Calculated properties

TiPtO4 (Immm) was studied in DFT (r2SCAN), where its harmonic average of the effective mass of holes over crystal directions equals 1.315 m_0.
Within SCAN, Cr6IrRh (Pm-3) is found to have a calculated energy gap of 0.00 eV.
Within DFT (PBEsol), NdAgSeTe (R-3m) is found to have a formation energy from the elements of -1.06 eV/atom.
AlInTe3 (R3m) was studied in rev-vdW-DF2 (remark: doubtful: two programs disagree under rev-vdW-DF2), where its calculated energy gap equals 0.80 eV.
Within rVV10, C8H6Br2N2 (Pca2_1) is found to have a formation energy from the elements of -0.11 eV/atom.
Within optB88-vdW, C6H4S4 (P2_1/c) (at 3 GPa) is found to have a calculated lowest direct bandgap of 0.979 eV.
CsLaIn2Cl6 (R3) was studied in hybrid DFT (HSE06), where its cell volume per atom equals 39.3 A^3/atom.
GdFeGe2 (Cmcm) was studied in DFT (PBEsol), where its magnetic moment equals 1.85 μB/atom.
Within DFT-LDA, CoAg4Cu5 (P3m1) (remark: doubtful: it includes the strain energy of another functional's geometry) is found to have a formation energy from the elements of 0.19 eV/atom.
Within hybrid DFT (HSE06), Ga6S2OSe6 (Imm2) is found to have a cell volume per atom of 24.1 A^3/atom.
Within PBEsol+DMFT, Fe5Sn2Si (Cmmm) (remark: not the ground state) is found to have a largest long-lived d-shell local moment in the paramagnetic state of 2.275 Bohr magnetons, an instantaneous d-shell moment (maximum over sites) of 2.553 Bohr magnetons and a mass enhancement m*/m of 2.055.
CoPd2Zn (P4mm) (+1.5% biaxial strain in the (001) plane) was studied in hybrid DFT (HSE06), where its average DOS within approximately ±0.2 eV of the Fermi level equals 0.414 states/eV per atom, its spin polarisation near the Fermi level equals -42.62 % and its maximum local spin moment equals 2.256 Bohr magnetons.
Within DFT (r2SCAN), NpCuSbO (P4/nmm) is found to have an average DOS within approximately ±0.2 eV of the Fermi level of 0.741 states/eV per atom, a spin polarisation near the Fermi level of 74.32 % and a maximum local spin moment of 3.483 Bohr magnetons.
HfZr2S2Te3Se (P1) was studied in HSE06+D3(BJ) (remark: doubtful), where its calculated energy gap equals 0.24 eV.
Within MACE-MPA-0 (machine-learned potential), LiLaNiSi (F-43m) (remark: doubtful: the cell is unstable against strain in DFT) is found to have a bulk modulus B of 88 GPa.
CdGa4P4Se (Cm) was studied in PBEsol+D3, where its calculated lowest direct bandgap equals 1.129 eV.